First-principles data

compound & theory & result \\
\hline
HfPdSn(100) with a Ba$_{2}$Nb$_{5}$O$_{9}$(001) overlayer & r2SCAN+rVV10 & d$_{min}$ (film–substrate) 2.12 Å; potential step due to the interface dipole -1.52 eV \\
P63/mmc NbSe2(0001) on Pnma CuSbS2(001) & r2SCAN+rVV10 & d$_{min}$ (film–substrate) 3.21 Å; potential step due to the interface dipole 1.34 eV \\
cubic ZrO$_{2}$(111) with a cubic C(110) overlayer & r2SCAN+rVV10 & d$_{min}$ (film–substrate) 1.41 Å \\
PrSF(001) with a Pt(100) overlayer, coincidence cell 2 & r2SCAN+rVV10 & d$_{min}$ (film–substrate) 2.24 Å; potential step due to the interface dipole 0.890 eV \\
ZnIn$_{2}$Se$_{4}$(100) with an Al(100) overlayer & r2SCAN+rVV10 & d$_{min}$ (film–substrate) 2.42 Å; potential step due to the interface dipole -1.01 eV \\
PbZrO$_{3}$(100) with an Al(110) overlayer, coincidence cell 4 & r2SCAN+rVV10 & d$_{min}$ (film–substrate) 1.80 Å; potential step due to the interface dipole 0.563 eV \\
NdS$_{2}$(100) with a ZrS(001) overlayer & r2SCAN+rVV10 & d$_{min}$ (film–substrate) 2.92 Å; potential step due to the interface dipole -1.21 eV \\
SiO$_{2}$(001) (P4$_{1}$2$_{1}$2) with a Rb$_{2}$O(110) overlayer, coincidence cell 4 & r2SCAN+rVV10 & d$_{min}$ (film–substrate) 1.57 Å \\
MgGeN$_{2}$(010) with a ScAl$_{3}$(111) overlayer & r2SCAN+rVV10 & d$_{min}$ (film–substrate) 1.96 Å; potential step due to the interface dipole 0.561 eV \\
La$_{3}$TaO$_{7}$(001) with a CoSi(110) overlayer & r2SCAN+rVV10 & d$_{min}$ (film–substrate) 1.65 Å \\
SrTiN$_{2}$(001) with a MoN(10-10) overlayer & r2SCAN+rVV10 & d$_{min}$ (film–substrate) 2.05 Å; potential step due to the interface dipole 3.58 eV \\
Si(100) with a Mg$_{2}$NF(001) overlayer & r2SCAN+rVV10 & d$_{min}$ (film–substrate) 1.79 Å; potential step due to the interface dipole -1.70 eV \\
hexagonal CuAlO$_{2}$(10-10) with a ZrIr$_{3}$(100) overlayer & r2SCAN+rVV10 & d$_{min}$ (film–substrate) 2.11 Å; potential step due to the interface dipole 0.391 eV \\
LaBO$_{3}$(101) with a TaSe$_{3}$(001) overlayer & r2SCAN+rVV10 & d$_{min}$ (film–substrate) 2.94 Å; potential step due to the interface dipole 0.0910 eV \\
ZrTe(10-11) with a Mo$_{2}$C(010) overlayer & r2SCAN+rVV10 & d$_{min}$ (film–substrate) 2.19 Å \\
YOF(0001) with a Cr(111) overlayer & r2SCAN+rVV10 & d$_{min}$ (film–substrate) 2.18 Å; potential step due to the interface dipole 0.774 eV \\
CsAuCl$_{3}$(001) with a LaBi(100) overlayer & r2SCAN+rVV10 & d$_{min}$ (film–substrate) 2.95 Å; potential step due to the interface dipole -0.456 eV \\
TiO$_{2}$(100) (P4$_{2}$/mnm) with a Ta$_{2}$B(101) overlayer & r2SCAN+rVV10 & d$_{min}$ (film–substrate) 1.92 Å; potential step due to the interface dipole -1.79 eV \\
P4/mbm V3B2(100) on Pbca PdSe2(001) & r2SCAN+rVV10 & d$_{min}$ (film–substrate) 2.02 Å; potential step due to the interface dipole -1.39 eV \\
Cu$_{2}$ZnSnSe$_{4}$(001) with a WC(10-10) overlayer, coincidence cell 3 & r2SCAN+rVV10 & d$_{min}$ (film–substrate) 2.07 Å; potential step due to the interface dipole 0.0520 eV \\
Sr$_{2}$Si(100) with a TmTl(110) overlayer & r2SCAN+rVV10 & d$_{min}$ (film–substrate) 3.07 Å; potential step due to the interface dipole 1.96 eV \\
MoO$_{3}$(100) with a Ni$_{2}$B(110) overlayer & r2SCAN+rVV10 & d$_{min}$ (film–substrate) 1.90 Å; potential step due to the interface dipole -1.81 eV \\
AcBr$_{3}$(10-11) with a ZrAl$_{3}$(101) overlayer & r2SCAN+rVV10 & d$_{min}$ (film–substrate) 2.55 Å; potential step due to the interface dipole 0.173 eV \\
P63/mmc Zr3Al3C5(0001) on P212121 BaSiO3(001) & r2SCAN+rVV10 & d$_{min}$ (film–substrate) 1.88 Å; potential step due to the interface dipole 2.69 eV \\